DFT results

1. ligand-exchange intermediate for RuHCl(CO)3(g) + AlH3(g) → RuH2(CO)3(g) + AlH2Cl(g), S = 0, new bonds formed and old bonds not yet broken: ωB97X-D3(BJ) length of the Ru–Cl bond that is cleaved in the reaction 2.53 Å, MBO of the Ru–Cl bond that breaks in the reaction 0.48, length of the Al–H bond that is cleaved in the reaction 1.81 Å, MBO of the Al–H bond that breaks in the reaction 0.35, ruthenium–hydrogen distance for the bond that the reaction forms 1.69 Å, Mayer bond order of the Ru–H bond formed in the reaction 0.54